Calculated properties

* tantalum nitride (Ta4N5) (space group #87), Ru_N center, the lowest of the inequivalent sites, rich limits set by the pure elements or spontaneous vacancies, ignoring other compounds: r2SCAN (remark: not checked against measurements) solution energy of Ru under Ta-rich conditions, relative to bulk Ru 1.80 eV, solution energy of Ru under N-rich conditions, relative to bulk Ru 3.37 eV
* co-substituted orthorhombic Hf0.5Zr0.5O2 (space group Pbcn, No. 60) with 3.12% Y occupancy of the cation sites and 1.56% F occupancy of the anion sites, stress-free, one quasi-random Zr16Hf15YO63F cell: PBEsol (remark: not checked against measurements) minimum pseudocubic lattice parameter 4.962 Å, pseudocubic lattice parameter bpc, with apc ≤ bpc ≤ cpc 5.206 Å, max(apc, bpc, cpc) 5.690 Å
* gaseous MoClI4: ωB97M-V//ωB97X-D3(BJ) lowest-energy spin multiplicity 2
* rhenium (Re) (space group #194), O_i migration, at the highest saddle for diffusion along [001], O next to 3 Re: r2SCAN (remark: rough, from a coarse k-mesh) V_rel 9.8 Å³
* gaseous Ti(OiPr), name: isopropoxotitanium: binary-encounter-Bethe (BEB) theory on G0W0 levels//ωB97X-D3(BJ) (remark: not checked against measurements; a ground state's spin is unsure) maximum total electron-impact ionization cross section 16.1 Å², energy of the electron-impact ionisation cross-section maximum 72 eV
* near-surface B out-diffusion in Rh(110), 1.6 B atoms/nm², from its most stable site up to 2.15 Å deep to that on the surface: RPBE on rescaled rev-vdW-DF2 geometries (remark: not checked against measurements; a host atom moved far off its site) overall barrier height excluding zero-point energy 0.22 eV
* the reaction TaCp(NH)(CO)* → TaCp(NH)* + CO* on N-terminated ε-TaN(10-11): harmonic transition-state theory on RPBE//rev-vdW-DF2 log10 of the forward rate constant in s⁻¹ at 200 °C 2.4, log10 of the forward rate constant in s⁻¹ at 300 °C 4.4, log10 of the forward rate constant in s⁻¹ at 400 °C 5.7, log10 kb (s⁻¹ per site, unit coverages) at 300 °C 8.8
* amorphous gallium-zinc oxide (5:1 Ga:Zn), Ga atom (bonded to 4 O at 1.81 to 1.90 Å) (the higher in coupling of 2 such), defect-free, quenched sample 7: r2SCAN with semicore states (remark: such values missed their lab check; a learned potential made the glass) ⁷¹Ga quadrupole coupling C_Q (eQV_zz/h) 19.6 MHz
* Mo substituting for Ti at the (131) twin boundary in C54 TiSi2, one solute atom per 0.73 nm², with a the shortest axis and c the longest: r2SCAN (remark: not checked against measurements) solute-induced change in the work of separation per solute atom in the Rice-Wang model, lowest-energy site on either fracture surface (negative = embrittling) -0.15 eV, change in ideal work of separation per area, solute in its most stable free-surface site on either side -0.03 J m⁻², E_seg^FS (substitutional in bulk TiSi2 → lowest-energy site on either fracture surface, negative = bound) -0.07 eV
* surface reaction Hf(NH)Cl2(ads) + H(ads) → Hf(NH)Cl(ads) + HCl(ads) on Hf/N-terminated HfN(100): harmonic transition-state theory on rev-vdW-DF2 (remark: this method missed its lab check on barriers; the path's real top is probably higher; a lower minimum lies just before the saddle; only an estimate, as no saddle converged; a reactant or product has no intact minimum) log10 of the forward rate coefficient in s⁻¹ per surface site at 200 °C, for unit coverages of the reactants -16.8, log10 of the forward rate coefficient in s⁻¹ per surface site at 300 °C, for unit coverages of the reactants -11.5, log10 of the forward rate coefficient in s⁻¹ per surface site at 400 °C, for unit coverages of the reactants -7.7
* gaseous GeCl3(SMe), name: trichloro(methanethiolato)germane: binary-encounter-Bethe (BEB) theory on G0W0 levels//ωB97X-D3(BJ) (remark: not checked against measurements) Maxwellian electron-impact ionization rate coefficient at Te = 2 eV 4e-16 m³/s, Maxwellian electron-impact ionization rate coefficient at Te = 3 eV 3.7e-15 m³/s, Maxwellian electron-impact ionization rate coefficient at Te = 5 eV 2.6e-14 m³/s, Maxwellian electron-impact ionization rate coefficient at Te = 10 eV 1.4e-13 m³/s
* amorphous indium-zinc oxide (1:1 In:Zn), 11 O atoms (those within 4 Å of the defect) at an O vacancy (charge 0; the missing O was bonded to 1 In and 2 Zn; nearest metals Zn at 1.7 Å, In at 1.8 Å, Zn at 2.3 Å, Zn at 3.4 Å and Zn at 3.5 Å): r2SCAN (remark: not checked against measurements; a learned potential made the glass; the structure isn't a minimum in HSE06) average initial-state O 1s core-level binding energy shift relative to the same atoms in the defect-free structure 0.00 eV
* amorphous indium-gallium oxide (2:1 In:Ga), In atom (bonded to 5 O; 3.50 Å from the defect) at interstitial H (charge -1; as a hydroxyl; nearest metals Ga at 2.5 Å, In at 2.7 Å, In at 2.8 Å, In at 3.0 Å and In at 3.1 Å): r2SCAN (remark: not checked against measurements; a learned potential made the glass; it may ionize in a larger cell; metals trap two of the electrons, and in HSE06 such forms are almost never as stable as charge +1; includes a lasting rearrangement of the glass; without the cell's charged background, about 0.2 eV higher per unit of positive charge; with the core hole its sign may differ) initial-state indium 1s core-electron binding energy minus its mean value in the film without defects -0.17 eV, defect-induced initial-state shift in the In 1s binding energy of the same atom -0.10 eV
* the aqueous cleavage of the Ge-Ge bond of Ge(GeH3)(OH)2-GeH3 (a cluster model of germanium) by water, 1 further explicit water, in pure water, direct path with no adduct: ωB97M-V/C-PCM//B3LYP-D4 (remark: this method missed its lab check; the change with temperature is unreliable; ωB97M-V's barriers for Ge and SiGe are far above those from measured etch rates) log₁₀(k_TST/s⁻¹) per bond (pure H₂O, 80 °C) -10.9, log₁₀(k_TST/s⁻¹) per bond (pure H₂O, 160 °C) -7.8
* gaseous LaCl3(py)⁺, doublet, cation of: trichloro(pyridine)lanthanum: ωB97X-D3(BJ) max. Hirshfeld spin on any one Cl atom 0.50, Hirshfeld spin population on the pyridine ligand 0.00
* BN (space group F-43m), C on N's site next to S on N's site, charge 0, Cs symmetry: PBEsol at r2SCAN's lattice mean separation of the defect's carbon atom from 4 neighbouring boron atoms 1.554 Å